Simulation summary

- Lu3TlC (Pm-3m): LAK cell volume per atom 22 Å^3/atom
- K2InGaH4 (Amm2): DFT-LDA cell volume per atom 18 Å^3/atom
- MgCd2S2Se (P1): DFT (PBEsol) (remark: doubtful: it relaxed to a cell whose proportions differ from the given one's by over 8%) cell volume per atom 20 Å^3/atom
- Cd5Sn3Se8 (R-3m): DFT (PBEsol) cell volume per atom 24 Å^3/atom